Computed values

| Formula | Space group | Method | Result |
|---|---|---|---|
| Sr₂PtRhO₆ (strontium platinum rhodium oxide) | C2/m, #12 | DFT-r2SCAN | separation of the two highest valence bands in the VBM spin channel 0.14 eV |
| Cs₄La₃PuS₈ (cesium lanthanum plutonium sulfide) | R3̄m, #166 | r²SCAN+rVV10 | separation of the two highest valence bands in the VBM spin channel 0.12 eV; energy offset to the valence-band maximum of the other spin channel 1.52 eV |
| Sc₂In₃PuTe₆ (scandium indium plutonium telluride) | C2/m, #12 | r²SCAN+rVV10 | separation of the two highest valence bands in the VBM spin channel 0.48 eV |
| NiFeGaO₄ (nickel iron gallium oxide) | P4₁22, #91 | r²SCAN+U | separation of the two highest valence bands in the VBM spin channel 0.00 eV |
| CsAgInF₆ (cesium silver indium fluoride) | Imma, #74 | DFT-r2SCAN | separation of the two highest valence bands in the VBM spin channel 0.25 eV |
| RbAgPuSe₃ (rubidium silver plutonium selenide) | Cmcm, #63 | r²SCAN+rVV10 | separation of the two highest valence bands in the VBM spin channel 0.17 eV |
| Rb₂Y₂NpS₆ (rubidium yttrium neptunium sulfide) | C2/m, #12 | r²SCAN+rVV10 | separation of the two highest valence bands in the VBM spin channel 0.00 eV |
| Ca₂CrWO₆ (calcium chromium tungsten oxide) | P1̄, #2 | r²SCAN+U | separation of the two highest valence bands in the VBM spin channel 1.35 eV |